DFT results

When BiAl(BO3)2 (C2) is calculated with DFT (r2SCAN), the ion-clamped dielectric constant is 2.98, the min ω_opt(Γ) is 114 cm⁻¹ and the maximum phonon frequency ω_max at Γ (with NAC) is 1491 cm⁻¹.
We ran hybrid DFT (HSE06) on CaSc2O4 (Pnma) and found that its calculated VBM–CBM gap is 5.25 eV.
We ran r2SCAN, of the electrons alone, at long wavelengths on molybdenum(VI) oxide (Pmc2₁) and found that its birefringence magnitude is 0.562 and its refractive index is 2.306. In experiments on MoO3 (Pnma), the refractive index is 2.3.
When BaOs4Sb12 (Im-3) is calculated with DFT (r2SCAN), the crystallographic density D_x is 9.43 g/cm3, the energy relative to the most stable decomposition products is -26 meV per atom, the cohesion energy is 4.06 eV per atom and the density of states at the Fermi energy is 0.75 per eV per atom.